First-principles data

Compound  Space group  Case  Method  Remark  Result
the gas-phase dissociative ionization e⁻ + Ru(CO)(NH3) → Ru(NH3) + CO⁺ + 2 e⁻  -  -  B2GP-PLYP-D3(BJ)//ωB97X-D3(BJ)  not checked against measurements; a ground state's spin is unsure  minimum energy thermochemically required for the reaction at 0 K 17.09 eV
amorphous phase of In-Ga-Zn-O with 1:1:4 cation stoichiometry  -  Zn atom (bonded to 4 O at 1.89 to 2.19 Å), pristine structure from quench run 3  LAK on r2SCAN geometries  such values missed their lab check; a learned potential made the glass; the sign means little, as η is near 1  ⁶⁷Zn C_Q 16.1 MHz
MoO<sub>2</sub>(C<sub>2</sub>H<sub>5</sub>)Cl* → MoO<sub>2</sub>Cl* + C<sub>2</sub>H<sub>5</sub>* on Mo(110)  -  -  harmonic transition-state theory on optB88-vdW//rev-vdW-DF2  the same calculation in rev-vdW-DF2 missed its lab check on barriers; the barrier may be too low, as DFT didn't follow the whole path; an earlier saddle may be higher  base-10 logarithm of the forward reaction rate constant in s⁻¹ at 200 °C 9.0; base-10 logarithm of the forward reaction rate constant in s⁻¹ at 300 °C 9.6; base-10 logarithm of the forward reaction rate constant in s⁻¹ at 400 °C 10.1; log10 k<sub>b</sub> (s⁻¹ per site, unit coverages) at 300 °C 6.9
antiperovskite Ti<sub>3</sub>InC  -  r²SCAN geometry  PBEsol + Boltzmann transport with a constant mean free path  not checked against measurements  [ρ(B) − ρ(0)]/ρ(0) (orbital, B ⊥ J, mean of three axes, Bλ = 100 T nm) 0.24 %; [ρ(B) − ρ(0)]/ρ(0) (orbital, B ⊥ J, mean of three axes, Bλ = 1000 T nm) 16 %; orbital magnetoresistance with field parallel to current (average of three axes, B times mean free path = 100 T nm) 0.021 %; orbital magnetoresistance with field parallel to current (average of three axes, B times mean free path = 1000 T nm) 0.79 %
ZrO<sub>2</sub>  Pca2<sub>1</sub>  zirconium-site carbon  r2SCAN with HSE06 band edges + a polaron self-interaction correction  -  E<sub>ZPL</sub> (electron capture, initial charge +1) 4.56 eV; reorganization energy for electron capture by the q = +1 defect 1.14 eV; mean energy of the phonons coupled to electron capture by a center of charge +1 60 meV; lower bound on the Huang–Rhys factor S for electron capture in charge state +1 19.1; classical barrier height E<sub>b</sub> for radiationless electron capture at defect charge +1 2.56 eV; free-to-bound emission linewidth at 300 K (electron capture in charge state +1) 0.68 eV
a-InGaZnO<sub>4</sub> (cooling rate 270 K/ps)  -  O atom (neighbours Ga at 1.87 Å (which has 4 O), Zn at 2.04 Å (3 O), Zn at 2.06 Å (4 O), In at 2.18 Å (6 O); 2.69 Å from the defect) at interstitial H (charge -1; as H on metal; nearest metals Zn at 1.6 Å, Zn at 2.0 Å, In at 2.7 Å, Ga at 2.8 Å and Zn at 3.1 Å)  LAK ΔSCF on r2SCAN geometries  not checked against measurements; a learned potential made the glass; usually not the lowest form at this charge; includes a lasting rearrangement of the glass; without the cell's charged background, about 0.2 eV higher per unit of positive charge  O 1s XPS binding energy shift vs. the mean over O atoms in the defect-free film -0.14 eV
gaseous MnBr3  -  name: manganese tribromide  ωB97X-D3(BJ)  -  Mn–Br distance (center to ligand) 2.280 Å; smallest angle between two Mn–Br bonds at the same Mn atom 107 °; widest Br–Mn–Br angle 146 °
InN  P6<sub>3</sub>mc  glide on (0001) with slip vector 1/3[1-100], glide set, n = 10×10²⁰ cm⁻³  r2SCAN meta-GGA  not checked against measurements  unstable SFE with out-of-plane relaxation only 1439 mJ/m²; position of the unstable stacking fault as a fraction of the slip vector (normal relaxation only) 0.5; maximum restoring stress, relaxation along the plane normal only 22.57 GPa; generalized stacking fault energy (GSFE) at the end of the slip path, relaxed only normal to the fault plane 70.0 mJ/m²
β-Si<sub>3</sub>N<sub>4</sub>(0001) with surface densities of 6.0 nm⁻² for NH<sub>2</sub> and 6.0 nm⁻² for NH  -  band of the antisymmetric N-H stretch of weakly hydrogen-bonded NH2 bonded to Si (5 modes per cell) at the reacting site before the step N-H* + Hf(NMe2)4 → N-Hf(NMe2)3* + HNMe2, 1.5 nm² per periodic cell  DFT (PBEsol)  not checked against measurements  out-of-plane IR intensity per cell 38 km/mol
Co at the Cu/TaN coincidence phase boundary, (111) plane of Cu against the Ta-terminated (0001) plane of WC-type TaN  -  most stable solute position, Γ = 1/0.66 atoms/nm², 4:3 interface supercell, twisted by 30°, TaN lattice strained -0.6% and -0.6%  r2SCAN meta-GGA  an idealized interface, with no sites tried inside the TaN  minimum Co-Cu distance from the solute 2.35 Å; minimum Co-Ta distance from the solute 2.46 Å; atoms-in-molecules (AIM) charge of the Co solute atom -0.12 e; μ<sub>Hirshfeld</sub>(Co solute) 1.61 μ_B; V<sub>Voronoi</sub> of the Co solute 12.6 Å3
HfO<sub>2</sub> on Si(001) with an interfacial SiO<sub>2</sub> layer  -  Si atom (bonded to 1 P at 2.27 Å and 3 Si at 2.32 to 2.35 Å; bonded to the added P; 2.0 Å into the Si from the Si/SiO2 interface at the channel's upper face) at a Si dangling bond (backed by two Si and one O) with P in place of the Si (charge 0; 0.5 Å into the Si from the Si/SiO2 interface at the channel's upper face) in a stack  HSE06 hybrid DFT  one small model of the interface  ground-state IAO charge of Si -0.04 e
HfAl  Cmcm  randomly placed Al atoms on Hf sites, 6.2 per 100 lattice sites, or 12% of the Hf sites  r2SCAN on PBEsol geometries  -  N(E<sub>F</sub>) 0.50 states/(eV atom)
interstitial O at the coincidence interface of C54 TiSi2(001) with Ru(0001)  -  0.79 nm²/solute atom, surface cells 1:3, twist θ = 29.9°, ε(Ru) = 2% and 1.4%, a < b < c  r2SCAN meta-GGA  this method missed its lab check; an idealized interface, with no sites tried inside the Ru; the conductor would break within itself first  ΔW<sub>sep</sub> per solute atom (Rice-Wang), solute on the Ru fracture surface, negative for embrittlement -1.51 eV; ΔW<sub>sep</sub> per unit area, solute staying with the Ru slab on separation -0.31 J/m²
glassy Si<sub>4</sub>O<sub>5</sub>N<sub>2</sub>  -  reaction Si-O + HF → Si-F + H-O of one molecule with one Si-O bond, single site chosen for a low-energy transition state: bond length 1.64 Å, Si under attack with 3 O and 1 N neighbors, departing O with 2 Si neighbors and a bond angle of 125°  rev-vdW-DF2 on r2SCAN+rVV10 geometries  the same calculation in r2SCAN+rVV10 missed its lab check on reaction energies; a learned potential made the glass; the attacked bond doesn't fully break  Δ<sub>r</sub>E relative to the infinitely separated molecule and glass, negative if exoergic -0.42 eV
amorphous In-Ga-Zn oxide (In:Ga:Zn = 3:2:1)  -  O atom (bonded to 3 In; 1.65 Å from the defect) at an O vacancy holding two H (charge +2; as one H on metal and a hydroxyl; the missing O was bonded to 2 In, 1 Ga and 1 Zn; nearest metals Ga at 1.9 Å, Zn at 2.4 Å, In at 2.7 Å, In at 3.0 Å and In at 3.7 Å)  r2SCAN meta-GGA  not checked against measurements; a learned potential made the glass; without the cell's charged background, about 0.2 eV higher per unit of positive charge; with the core hole its sign may differ  initial-state oxygen 1s core-electron binding energy minus its mean value in the film without defects 0.14 eV; initial-state O 1s core-level shift (CLS) from the same atom's binding energy in the pristine structure 0.66 eV
wurtzite ZnO  -  pair made of a zinc-site vacancy and zinc-site indium, defect charge of -1  r2SCAN meta-GGA  such values missed their lab check, which had only other elements  initial-state Zn 2p BE shift vs. the perfect crystal (avg. of 2 atoms, 2.9 Å from defect center) -0.36 eV; initial-state Zn 2p BE shift vs. pristine bulk (one atom, 3.5 Å from defect center) -0.65 eV; initial-state Zn 2p BE shift vs. pristine bulk (one atom, 3.6 Å from defect center) -0.33 eV; initial-state Zn 2p BE shift vs. the perfect crystal (avg. of 2 atoms, 4.2 Å from defect center) -0.69 eV; initial-state Zn 2p BE shift vs. the perfect crystal (avg. of 2 atoms, 4.4 Å from defect center) -0.66 eV